DFT (r2SCAN) run on Sr2MgPt2 in Immm finished: distance between the nearest magnesium and platinum atoms = 2.70 Å, distance between the nearest strontium and platinum atoms = 3.21 Å
DFT (r2SCAN) run on MgCu2-type TmPt₂ finished: compression modulus = 187 GPa
r²SCAN+rVV10 run on K₂SnGeCl₆ in No. 146 finished: V_zz(Sn) = -8.67 ×10²¹ V/m², asymmetry parameter η of the Sn EFG tensor = 0.00, V_zz(Ge) = -5.04 ×10²¹ V/m², asymmetry parameter η of the Ge EFG tensor = 0.00, Ge quadrupolar coupling constant C_Q (absolute value) = 23.9 MHz, highest NQR transition frequency for Ge = 3.98 MHz
DFT (r2SCAN) run on Ni₂Pt₃Ag in No. 123 finished: avg. Im ε_inter for λ from 800 to 2500 nm = 50